Q: What does HSE06 hybrid DFT give for Mn incorporated on the Ta sublattice (Mn_Ta) in ferroelectric LiTaO3 (R3c, #161) (remark: a less sure level; this method missed its lab check on levels)?
A: The emission width at 300 K (hole capture at charge -2) is 0.78 eV.

Q: What does DD-RSH-CAM give for interstitial Ni in HfSiO4 (I41/amd) (remark: a lower state may be missing; this method missed its lab check on levels)?
A: The emission width at 300 K (hole capture at charge +1) is 0.83 eV.

Q: What does HSE06 hybrid DFT give for interstitial Ru (Ru_i) in MgZn3Se4 (P-43m, #215) (ordered phase of the alloy) (remark: a lower state may be missing; this method missed its lab check on levels)?
A: The emission width at 300 K (electron capture at charge +2) is 0.40 eV.

Q: What does HSE06 hybrid DFT give for Ta incorporated on the Zn sublattice (Ta_Zn) in inverse spinel Zn2SnO4 (P4122, #91) (lattice site of multiplicity 4 and Wyckoff letter a, bonded to 6 O, bond lengths averaging 2.13 Å) (remark: a lower state may be missing)?
A: The emission width at 300 K (hole capture at charge +2) is 0.61 eV.

Task: estimate the DD-RSH-CAM result for Ir incorporated on the Hf sublattice (Ir_Hf) in 1T-HfS2 (P-3m1, #164).
Answer: emission width at 300 K (electron capture at charge 0) 0.32 eV

Task: estimate the HSE06 hybrid DFT result for Cr incorporated on the Y sublattice (Cr_Y) in rhombohedral YOF (remark: this method missed its lab check on levels).
Answer: emission width at 300 K (hole capture at charge -1) 0.86 eV

Task: estimate the HSE06 hybrid DFT result for Er incorporated on the Be sublattice (Er_Be) in wurtzite BeO (P63mc, #186) (remark: the carriers may be the host's own; this method missed its lab check on levels).
Answer: emission width at 300 K (hole capture at charge 0) 0.82 eV

Task: estimate the DD-RSH-CAM result for interstitial Cr (Cr_i) in cubic CaF2 (remark: a lower state may be missing; this method missed its lab check on levels).
Answer: emission width at 300 K (electron capture at charge +3) 1.11 eV

Q: What does DD-RSH-CAM give for Pt incorporated on the Ge sublattice (Pt_Ge) in cristobalite-like GeSe2 (I-42d, #122) (remark: a lower state may be missing)?
A: The emission width at 300 K (electron capture at charge 0) is 0.29 eV.

Task: estimate the DD-RSH-CAM result for Ta incorporated on the Ga sublattice (Ta_Ga) in luzonite-type Ga3AlAs4 (ordered phase of the alloy).
Answer: emission width at 300 K (electron capture at charge +1) 0.19 eV

Task: estimate the HSE06 hybrid DFT result for interstitial Mn (Mn_i) in B3 AlAs (remark: a lower state may be missing; this method missed its lab check on levels).
Answer: emission width at 300 K (hole capture at charge +1) 0.37 eV

Task: estimate the HSE06 hybrid DFT result for Co on Ga's site in Ga3AlP4 (P-43m) (an ordered alloy) (remark: this method missed its lab check on levels).
Answer: emission width at 300 K (electron capture at charge 0) 0.24 eV

Q: What does DD-RSH-CAM give for interstitial Pd (Pd_i) in Al7BN8 (Cm, #8) (ordered phase of the alloy) (remark: a lower state may be missing; this method missed its lab check on levels)?
A: The emission width at 300 K (electron capture at charge +1) is 0.67 eV.

Q: What does DD-RSH-CAM give for Cu incorporated on the La sublattice (Cu_La) in hexagonal La2O3 (remark: this method missed its lab check on levels)?
A: The emission width at 300 K (hole capture at charge -2) is 0.75 eV.

Q: What does DD-RSH-CAM give for K incorporated on the Y sublattice (K_Y) in YAl3N4 (Cm, #8) (ordered phase of the alloy)?
A: The emission width at 300 K (electron capture at charge 0) is 0.60 eV.

Q: What does HSE06 hybrid DFT give for Nb incorporated on the B sublattice (Nb_B) in c-BN?
A: The emission width at 300 K (hole capture at charge 0) is 0.58 eV.